Calculated properties

Crystal  Theory  Segregation energy from the bulk [eV]  Shift of the electron barrier [eV]
sample 2 of silicon contacted by amorphous Pt0.50Si0.50 with the Si atom at site 3 of plane 1 (adjacent to 2 Pt and 2 Si) replaced by P  HSE06 with spin–orbit coupling  -1.12  -0.120